{"compound": "monoclinic Be2MgSeS2", "space_group": "Cc", "system": "+2.4% axial strain in the [001] direction", "method": "PBE0-1/3+SOC", "computed smallest direct gap [eV]": 5.246, "energy relative to the unstrained cell [meV/atom]": 3.320, "uniaxial stress, positive in tension [GPa]": 2.517}